Calculated properties

When Ti6Al2C in Fm-3m, cubic is calculated with DFT (PBEsol), the density of states within about 0.2 eV of the Fermi level is 1.239 states/eV per atom, the spin polarisation near the Fermi level is -31.86 %, the shear modulus (Hill average) is 37.92 GPa, the Young's modulus (Hill average) is 104.0 GPa, the elastic constant C11 is 152.8 GPa and the elastic constant C12 is 125.9 GPa.

We ran DFT-LDA on IrRhCoNi(11-20) surface in R3m, rhombohedral (7.9 Å film) and found that its density of states within about 0.2 eV of the Fermi level is 1.709 states/eV per atom, its spin polarisation near the Fermi level is -25.95 % and its largest spin moment on one atom is 1.805 μB.

We ran r2SCAN+rVV10 on TiNi4Al5(110) surface in P4/mmm, tetragonal (4.0 Å film) and found that its density of states within about 0.2 eV of the Fermi level is 0.550 states/eV per atom, its spin polarisation near the Fermi level is 9.45 % and its largest spin moment on one atom is 0.802 μB.

We ran WC on TiPtNiZn in I-4m2, tetragonal (remark: doubtful: the average over energy may be far from the value at the Fermi level itself, and can even change the other way) and found that its density of states within about 0.2 eV of the Fermi level is 0.619 states/eV per atom.

We ran DFT (PBEsol) on the (100) surface of Sc2HfGe2 in P4/mbm (3.6 Å film) and found that its density of states within about 0.2 eV of the Fermi level is 1.445 states/eV per atom.

When the (110) surface of Mg4ZrAg5 in P4/mmm (4.5 Å film) is calculated with mBEEF, the density of states within about 0.2 eV of the Fermi level is 0.676 states/eV per atom.

When PdAuSn(110) surface in I4mm, tetragonal (10.0 Å film) is calculated with HSE06 hybrid DFT, the density of states within about 0.2 eV of the Fermi level is 0.232 states/eV per atom.

When Sc3Cu2 in P4/mmm, tetragonal is calculated with r2SCAN meta-GGA, the density of states within about 0.2 eV of the Fermi level is 0.951 states/eV per atom.

We ran DFT-LDA on Ti4CO5 in C2/m and found that its density of states within about 0.2 eV of the Fermi level is 0.396 states/eV per atom.

When a thin (110)-oriented layer of YSi2 (about 8 Å thick) is calculated with HISS+SOC, the density of states within about 0.2 eV of the Fermi level is 0.356 states/eV per atom.

When Cs2Rh2NiS4(110) surface in Fmmm, orthorhombic (7.6 Å film) is calculated with DFT (PBEsol), the density of states within about 0.2 eV of the Fermi level is 0.839 states/eV per atom, the spin polarisation near the Fermi level is 11.33 % and the largest spin moment on one atom is 0.488 μB.

We ran r2SCAN meta-GGA on Co2Ni2GeSi3 in Fmm2 and found that its density of states within about 0.2 eV of the Fermi level is 0.251 states/eV per atom, its spin polarisation near the Fermi level is -31.61 % and its largest spin moment on one atom is 0.564 μB.

When the (010) surface of Ni3AgSn3 in Cm (4.1 Å film) is calculated with DFT (PBEsol), the density of states within about 0.2 eV of the Fermi level is 0.841 states/eV per atom.

When TiTaAl4(010) surface in Cmcm, orthorhombic (6.1 Å film) is calculated with SCAN+rVV10, the density of states within about 0.2 eV of the Fermi level is 0.467 states/eV per atom.

We ran r2SCAN+SOC on BaIrGe(100) surface in P4/nmm, tetragonal (10.5 Å film) and found that its density of states within about 0.2 eV of the Fermi level is 0.552 states/eV per atom.

We ran r2SCAN+SOC on TiPSe in Immm and found that its density of states within about 0.2 eV of the Fermi level is 0.169 states/eV per atom.

When Y4Co4Ga(010) surface in C2/m, monoclinic (8.0 Å film) is calculated with r2SCAN meta-GGA, the density of states within about 0.2 eV of the Fermi level is 0.693 states/eV per atom.

We ran HSE06 hybrid DFT on the (100) surface of Nb5Sn in Cmmm (4.6 Å film) and found that its density of states within about 0.2 eV of the Fermi level is 0.547 states/eV per atom.

When LaPtGa2Al(100) surface in Imm2, orthorhombic (8.5 Å film) is calculated with rev-vdW-DF2 (remark: doubtful), the density of states within about 0.2 eV of the Fermi level is 0.621 states/eV per atom.

We ran DFT (PBEsol) on a thin (010)-oriented layer of MnB4 (about 11 Å thick, with Ga for the outermost B) (remark: doubtful) and found that its density of states within about 0.2 eV of the Fermi level is 0.324 states/eV per atom.

We ran DFT (PBEsol) on YNiGe3(100) surface in Cmmm, orthorhombic (8.1 Å film) and found that its density of states within about 0.2 eV of the Fermi level is 0.503 states/eV per atom.

When Au6AgIn2(100) surface in P42/mnm, tetragonal (17.8 Å film) is calculated with DFT (PBEsol), the density of states within about 0.2 eV of the Fermi level is 0.330 states/eV per atom.

When CrMo2CN2 in P-6m2, hexagonal is calculated with r2SCAN meta-GGA, the density of states within about 0.2 eV of the Fermi level is 0.568 states/eV per atom.

When PuRu2Si2(100) surface in I4/mmm, tetragonal (8.2 Å film) is calculated with r2SCAN meta-GGA, the density of states within about 0.2 eV of the Fermi level is 1.201 states/eV per atom, the spin polarisation near the Fermi level is 57.15 % and the largest spin moment on one atom is 5.268 μB.

We ran HSE06 hybrid DFT on Hf3Nb2C3N2 in I4/mmm, tetragonal and found that its density of states within about 0.2 eV of the Fermi level is 0.269 states/eV per atom.

We ran HSE06 hybrid DFT on HfTa2Ge2(100) surface in P4/mbm, tetragonal (10.4 Å film) and found that its density of states within about 0.2 eV of the Fermi level is 0.527 states/eV per atom.

When the (10-10) surface of Y2Rh3Si in P63/mmc (4.7 Å film) is calculated with DFT (PBEsol), the density of states within about 0.2 eV of the Fermi level is 0.904 states/eV per atom.

When Hf6GaSb2 in P-62m, hexagonal is calculated with r2SCAN-L, the density of states within about 0.2 eV of the Fermi level is 0.327 states/eV per atom.

When ZrIr2In(100) surface in I4/mmm, tetragonal (8.6 Å film) is calculated with DFT (PBEsol), the density of states within about 0.2 eV of the Fermi level is 0.490 states/eV per atom.

When Pd(0001) surface in R-3m, rhombohedral (20.4 Å film) is calculated with HSEsol, the density of states within about 0.2 eV of the Fermi level is 1.558 states/eV per atom.

We ran vdW-DF3-opt1 on Pt2B(010) surface in Pnnm, orthorhombic (13.9 Å film) (remark: doubtful) and found that its density of states within about 0.2 eV of the Fermi level is 0.295 states/eV per atom.

When In4GeS3(001) surface in Pmmn, orthorhombic (8.5 Å film) is calculated with r2SCAN+rVV10, the density of states within about 0.2 eV of the Fermi level is 0.168 states/eV per atom.